{"formula": "tetragonal Ga1 Ge1 Na1 Se4", "sg": "I-4", "xc": "MACE-MPA-0 (machine-learned potential)", "remark": "without LO-TO splitting", "highest optical phonon frequency at Γ [cm^-1]": 252}
{"formula": "Mg2TaO3", "sg": "P-3m1", "xc": "DFT (PBEsol)", "V/N [Å3/atom]": 9.7}
{"formula": "Ru5CoNi2", "sg": "I4/mmm", "case": "at 4 GPa", "xc": "optB88-vdW", "calculated band-gap energy [eV]": 0.00}
{"formula": "tetragonal Al1 P2 Sb1", "sg": "P-4m2", "case": "2 GPa", "xc": "DFT (r2SCAN)", "mean density of states in a window of roughly ±0.2 eV centred on EF [states/eV per atom]": 0.352, "average band velocity magnitude at EF [10⁵ m/s]": 5.421}
{"formula": "TaRhCo4", "sg": "F-43m", "xc": "hybrid DFT (HSE06)", "remark": "doubtful", "ΔEf [eV atom⁻¹]": -0.24}
{"formula": "Au3Ni4In2", "sg": "C2/m", "case": "+1% biaxial strain in the (001) plane", "xc": "vdW-DF3-opt1", "calculated band-gap energy [eV]": 0.00}
{"formula": "Cu7Ag", "sg": "Fm-3m", "xc": "DFT (r2SCAN)", "polycrystalline Poisson's ratio ν (Hill average)": 0.333, "longitudinal sound speed in the polycrystalline material [km s⁻¹]": 4.926, "shear sound speed (polycrystalline) [km s⁻¹]": 2.466, "Debye temperature ΘD from the average sound velocity [K]": 357.4}
{"formula": "orthorhombic Al3 As1 N2", "sg": "Cmc2_1", "case": "+2.25% equibiaxial strain in (001)", "xc": "DFT (LDA)", "electron effective mass [m_e]": 0.33}
{"formula": "CrGaB2O6", "sg": "R-3", "case": "spins up-up-down", "xc": "DSH", "total magnetic moment per atom [μ_B/atom]": 0.10}
{"formula": "triclinic ordered Sr0.5Ca0.5Sn0.5Ge0.5Se2", "sg": "P-1", "xc": "hybrid DFT (HSE06)", "density [g/cm3]": 4.751, "mean nearest-neighbor separation [Å]": 2.837, "unit-cell edge length a [Å]": 8.488, "b [Å]": 8.609, "unit-cell parameter c [Å]": 11.25}
{"formula": "ZnSnO2", "sg": "Pmmn", "xc": "DFT (r2SCAN)", "V/N [Å3/atom]": 14.2}
{"formula": "tetragonal iron aluminum nitride Fe7AlN2", "sg": "P4/mmm", "xc": "PET-OMat-S (machine-learned potential)", "lowest Γ-point phonon frequency excluding acoustic modes (imaginary reported as negative) [cm^-1]": 98.69}
{"formula": "Li10SiP2Se12", "sg": "P42mc", "case": "+0.5% uniaxial strain along [100]", "xc": "hybrid DFT (HSE06)", "V/N [Å3/atom]": 22.5}
{"formula": "orthorhombic ruthenium aluminum phosphide Ru6Al5P", "sg": "Immm", "xc": "DFT (PBEsol)", "mean density of states in a window of roughly ±0.4 eV centred on EF [states/eV per atom]": 0.585, "isotropic shear modulus μ (Hill approximation) [GPa]": 119.0, "aggregate Young's modulus Y (VRH) [GPa]": 304.6, "polycrystalline Poisson's ratio ν (Hill average)": 0.280, "longitudinal sound speed in the polycrystalline material [km s⁻¹]": 6.855, "shear sound speed (polycrystalline) [km s⁻¹]": 3.791}
{"formula": "rhombohedral Zr2Fe3Ni intermetallic", "sg": "R-3m", "xc": "DFT (PBEsol)", "remark": "not the ground state", "mean density of states in a window of roughly ±0.2 eV centred on EF [states/eV per atom]": 1.107, "spin polarization near the Fermi level [%]": -4.61, "largest on-site spin moment [Bohr magnetons]": 1.140}
{"formula": "tetragonal LaYAl2 intermetallic", "sg": "P4/mmm", "xc": "PET-OMat-S (machine-learned potential)", "remark": "without LO-TO splitting", "highest optical phonon frequency at Γ [cm^-1]": 210}
{"formula": "Pb3CdS4", "sg": "R-3m", "case": "on the lattice of Pb3CdSe4", "xc": "DFT (PBEsol)", "calculated Eg (direct) [eV]": 0.683}
{"formula": "rhombohedral Al1 B1 Ga4 N6", "sg": "R3", "xc": "DFT (r2SCAN)", "shear sound speed (polycrystalline) [km s⁻¹]": 4.922, "Debye temperature ΘD from the average sound velocity [K]": 749.8}
{"formula": "monoclinic cadmium bismuth oxide CdBi2O4", "sg": "C2/m", "xc": "HISS", "remark": "doubtful", "electron effective mass [m_e]": 0.80}
{"formula": "Mg2Al", "sg": "Pnma", "xc": "EAM (force field)", "remark": "doubtful: it relaxed to a cell whose proportions differ from the given one's by over 8%", "Debye temperature ΘD from the average sound velocity [K]": 396.9}
{"formula": "monoclinic ordered KBr0.8I0.2", "sg": "C2/m", "xc": "PET-MAD-S 1.6 (machine-learned potential)", "lowest Γ-point phonon frequency excluding acoustic modes (imaginary reported as negative) [cm^-1]": 42.59}
{"formula": "orthorhombic CO2 (carbon dioxide)", "sg": "Pbcn", "xc": "DFT (LDA)", "remark": "doubtful: the pseudopotential, basis or grid may have caused an error", "calculated Eg (direct) [eV]": 7.539}
{"formula": "VRu8", "sg": "I4/mmm", "xc": "GFN1-xTB (tight binding)", "remark": "without LO-TO splitting", "highest optical phonon frequency at Γ [cm^-1]": 218}
{"formula": "cubic cesium thallium aluminum chloride Cs2TlAlCl6", "sg": "Fm-3m", "xc": "DFT (PBEsol)", "calculated Eg (direct) [eV]": 3.999}